| Formula | Symmetry | Case | Functional | Remark | Result | experiment |
|---|---|---|---|---|---|---|
| alpha-As₂Te₃ | - | substitutional aluminum impurity at the arsenic site (3-fold site), 1 in 12 | evGW@r2SCAN | doubtful: the step to a band edge, which was taken from another method's bands, may not hold here | computed widest band gap in the vicinity of the Fermi level 0.825 eV; computed energy gap between occupied and unoccupied states 0.825 eV | undoped As2Te3 (monoclinic, C2/m): band gap 1.0 eV (0 K) |
| Y₂MgS₄ | Cmc2₁ | neutral yttrium-site vacancy (6-fold site), 28-atom cell | HSE06 hybrid DFT | doubtful: the moment doesn't fit the electron count, so bands are partly filled on this k-mesh | computed widest band gap in the vicinity of the Fermi level 1.299 eV; computed energy gap between occupied and unoccupied states 0.000 eV; total spin moment per cell 2.75 μ_B; largest atomic spin magnetic moment 0.641 μ_B | undoped Y2MgS4 (monoclinic): band gap 2.38 eV |
| half-Heusler BiNiSc | - | substitutional antimony impurity at the bismuth site, 1 in 8 | HSEsol | - | computed widest band gap in the vicinity of the Fermi level 0.294 eV; computed energy gap between occupied and unoccupied states 0.294 eV | - |
| CdMgSe₂ | P3m1 | substitutional phosphorus impurity at the selenium site (site 5 of 6), 1 in 24 | r2SCAN meta-GGA | - | computed widest band gap in the vicinity of the Fermi level 1.114 eV; computed energy gap between occupied and unoccupied states 0.313 eV | - |
| Zn₂MgSSe₂ | Imm2 | substitutional arsenic impurity at the selenium site (next to 4 Zn), 1 in 10 | DD-r2SCANH | - | computed widest band gap in the vicinity of the Fermi level 1.879 eV; computed energy gap between occupied and unoccupied states 1.326 eV; total spin moment per cell 1 μ_B; largest atomic spin magnetic moment 0.321 μ_B | - |
| SnCdPb₂Te₄ | R3m | neutral lead-site vacancy (site 1 of 2), 32-atom cell | HISS+SOC | - | computed widest band gap in the vicinity of the Fermi level 0.435 eV; computed energy gap between occupied and unoccupied states 0.177 eV | - |
| VTa₂O₆ | C2/m | substitutional chlorine impurity at the oxygen site (next to 1 Ta), 1 in 24 | HSE06 hybrid DFT | doubtful: the run may have ended in a false, metastable or unconverged electronic or spin state | computed widest band gap in the vicinity of the Fermi level 1.468 eV; computed energy gap between occupied and unoccupied states 1.468 eV; total spin moment per cell 11 μ_B | - |
| Hg₂MgTe₃ | Cm | - | evGW@r2SCAN | - | computed widest band gap in the vicinity of the Fermi level 1.077 eV; computed energy gap between occupied and unoccupied states 1.077 eV | - |
| BiSrCsBr₆ | P312 | neutral bromine-site vacancy, 27-atom cell | HSE06 hybrid DFT | - | computed widest band gap in the vicinity of the Fermi level 1.910 eV; computed energy gap between occupied and unoccupied states 1.802 eV; total spin moment per cell 1 μ_B; largest atomic spin magnetic moment 0.439 μ_B | - |
| Al₂Ga₆P₅Sb₃ | R3m | neutral antisite gallium on the aluminum sublattice (site 2 of 2), 48-atom cell | HSE06 hybrid DFT | - | computed widest band gap in the vicinity of the Fermi level 0.308 eV; computed energy gap between occupied and unoccupied states 0.308 eV | - |
| Li₃H₃N₂ | Pm | substitutional oxygen impurity at the nitrogen site (4-fold site), 1 in 8 | vdW-DF2 | - | computed widest band gap in the vicinity of the Fermi level 1.131 eV; computed energy gap between occupied and unoccupied states 0.000 eV | - |
| GeBrAt | P3m1 | neutral astatine-site vacancy, 27-atom cell | HSE06 hybrid DFT | - | computed widest band gap in the vicinity of the Fermi level 1.345 eV; computed energy gap between occupied and unoccupied states 0.209 eV; largest atomic spin magnetic moment 0.116 μ_B | - |